When orthorhombic AlHf3Zr2 [Cmmm] is calculated with r2SCAN, the ρλ figure of merit along the worst transport axis is 18.8 ×10⁻¹⁶ Ω m².

When tetragonal AgCoTi2 [P4/mmm] is calculated with r2SCAN, the m(Ti) is 0.28 μB, the m(Co) is 1.32 μB and the m(Ag) is 0.04 μB.

We ran r2SCAN+rVV10 on triclinic C11H6O4 [P-1] and found that its elastic stiffness constant C11 is 35.7 GPa, its elastic stiffness constant C12 is 9.3 GPa, its elastic stiffness constant C13 is 11.8 GPa, its elastic stiffness constant C22 is 18.3 GPa, its elastic stiffness constant C23 is 12.3 GPa and its elastic stiffness constant C33 is 28.1 GPa.

When tetragonal Nb5O8Ra [P4/m] is calculated with r2SCAN, the L* (CIELAB colour) is 68, the CIELAB red-green coordinate a* is 1, the b* is 3 and the CIE 1976 a,b chroma is 3.

We ran r2SCAN on cubic Ca3Tl [Fm-3m] and found that its formation energy is -0.21 eV atom⁻¹.

We ran HSE06 on monoclinic C6H9Cl3O [P21/c] and found that its calculated direct gap Eg^dir is 5.33 eV and its calculated band gap with SOC is 5.31 eV.

We ran r2SCAN on CeFe9Si4 [I4/mcm] and found that its occupation n_3p per Si atom is 3.2 and its mean energy of the filled silicon 3p states measured from the Fermi level is -4.08 eV.

We ran HSE06 on orthorhombic BiF5Mg [Immm] and found that its calculated direct gap Eg^dir is 5.37 eV, its calculated band gap with SOC is 4.32 eV and its calculated smallest direct gap including spin–orbit coupling (SOC) is 4.87 eV.

When triclinic C2H5KN3O3PS2 [P-1] is calculated with r2SCAN+rVV10, the shortest O–H distance is 0.98 Å, the shortest N–H distance is 1.03 Å, the shortest C–O distance is 1.23 Å, the shortest P–N distance is 1.70 Å, the shortest P–S distance is 1.96 Å and the shortest K–O distance is 2.67 Å.

We ran r2SCAN+U on monoclinic AsCeO3 [P21/m] and found that its K0 is 108 GPa.

When monoclinic Ag2F6LiSc [P21/c] is calculated with r2SCAN, the electric field gradient Vzz at Sc is 0.26 ×10²¹ V/m², the EFG asymmetry (Sc) is 0.88, the Sc quadrupolar coupling constant CQ (absolute value) is 1.37 MHz and the highest ν_NQR(Sc) is 0.270 MHz.

When CuNbF6 [Fm-3m] is calculated with r2SCAN+SOC, the valence-band spin splitting is 0.00 meV, the k-linear spin-splitting coefficient of the valence band is 0.00 eV Å, the spin-orbit split-off energy of the conduction band is 0.13 eV, the conduction-electron spin splitting is 0.00 meV and the linear spin-splitting coefficient of the conduction band is 0.00 eV Å.

We ran r2SCAN on orthorhombic Ag3Ba2P4 [Ibam] and found that its L* (CIELAB colour) is 65, its CIELAB red-green coordinate a* is -3, its b* is -4 and its CIE 1976 a,b chroma is 5.

When HfPd6Ga [P4/mmm] is calculated with r2SCAN, the electric field gradient Vzz at Hf is -6.74 ×10²¹ V/m², the EFG asymmetry (Hf) is 0.00, the Hf quadrupolar coupling constant CQ (absolute value) is 549 MHz, the highest ν_NQR(Hf) is 118 MHz, the electric field gradient Vzz at Ga is 0.76 ×10²¹ V/m² and the EFG asymmetry (Ga) is 0.00.

When triclinic EuO5Se2 [P-1] is calculated with r2SCAN, the shortest Se–O distance is 1.66 Å and the shortest Eu–O distance is 2.38 Å.

We ran r2SCAN on orthorhombic AgGeSi2Sr2 [Fmmm] and found that its L* (CIELAB colour) is 71, its CIELAB red-green coordinate a* is -2, its b* is -4 and its CIE 1976 a,b chroma is 4.

When triclinic C15H13ClNO2PSe [P-1] is calculated with r2SCAN+rVV10, the ⟨V_Bader⟩(Cl) is 30.8 Å³.

When monoclinic Cs2F8KPb [P2/m] is calculated with r2SCAN, the electron DOS effective mass is 16 m₀, the electron effective density of states (Nc) at 300 K is 1.7e+21 cm⁻³, the energy separation to the next conduction band of the same spin is 1.91 eV, the ΔE from CBM to opposite-spin CBM is 1.91 eV, the valence-band hole effective mass is 12 m₀ and the DOS effective mass m*_DOS (holes) is 6.4 m₀.

When cubic MnS8V4 [F-43m] is calculated with r2SCAN shifted to the HSE06 gap, the refractive index n (λ → ∞) is 3.45, the ε∞ is 11.9, the refractive index at a wavelength of 589 nm is 4.01, the E_onset (direct absorption, α = 1/μm) is 1.31 eV, the calculated blueshift of the absorption onset from the bandgap is 0.10 eV and the E_onset (direct absorption, α = 10/μm) is 1.48 eV.

When tetragonal HfRu5Si2Zr2 [P4/mbm] is calculated with r2SCAN, the K0 is 218 GPa.

When tetragonal Al5MnZr [P4/mmm] is calculated with r2SCAN, the max. atomic-sphere spin moment ms is 2.26 μB.

We ran r2SCAN+SOC on cubic Cu3Sb4Sc3 [I-43d] and found that its valence-band spin splitting is 0.00 meV and its conduction-electron spin splitting is 0.00 meV.

When rhombohedral AsSnY2 [R-3m] is calculated with r2SCAN+rVV10, the occupation n_4d per Y atom is 2.0, the occupation n_5s per Sn atom is 1.4, the mean energy of the filled tin 5s states measured from the Fermi level is -7.14 eV, the occupation n_5p per Sn atom is 2.9, the mean energy of the filled tin 5p states measured from the Fermi level is -1.70 eV and the occupation n_4s per As atom is 1.5.

We ran r2SCAN on tetragonal Ca5InPd4 [P4/mmm] and found that its mean Bader charge on calcium atoms is 1.33 e, its mean Bader charge on palladium atoms is -1.38 e and its mean Bader charge on indium atoms is -1.10 e.

When tetragonal MgPd4 [I4/m] is calculated with r2SCAN, the atomic volume is 15.1 Å^3/atom.

When tetragonal PdZn2Zr3 [P4mm] is calculated with r2SCAN, the formation energy is -0.39 eV atom⁻¹.

We ran r2SCAN on hexagonal PPtTm [P-6m2] and found that its shortest Pt–P distance is 2.35 Å and its shortest Tm–Pt distance is 3.03 Å.

We ran r2SCAN+U on Na4Sc3MoO8 [R-3m] and found that its me* (∥ ab) is 1.3 m₀ and its effective electron mass in the c direction is 2.4 m₀.

When monoclinic AgF6Ta [C2/m] is calculated with r2SCAN+SOC, the r2SCAN band gap with spin-orbit coupling is 3.74 eV.

When orthorhombic AgSnSrZn2 [Imm2] is calculated with r2SCAN, the reflection dip wavelength λ_dip is 560 nm and the reflectivity at the dip wavelength is 53 %.

We ran r2SCAN on tetragonal B12GdRa [P4/mmm] and found that its closest B–B contact distance is 1.64 Å, its shortest Gd–B distance is 3.05 Å and its shortest Ra–B distance is 3.10 Å.

When orthorhombic CuFeNi [Imm2] is calculated with r2SCAN, the formation energy is 0.00 eV atom⁻¹.